A surface O atom (bonded to Si, and to Al of the adsorbate; 0.3 Å below the adsorbate-free surface's top heavy atom) beside the adsorbed product of the step O-AlMe(OiPr)* + H → O-Al(OiPr)(CH2)* + H2 (earlier: AlMe2(OiPr) monomer binds at O-H and loses Me as CH4) on α-cristobalite SiO₂(101) surface with 4.9 single silanol groups per nm² (adsorbed at a surface density of 0.61 × 10¹⁴ per cm²) was studied in r2SCAN+rVV10 (remark: the product may have lower forms), where its bond length O-Si equals 1.59 Å and its bond length O-Al (to the adsorbate) equals 1.72 Å.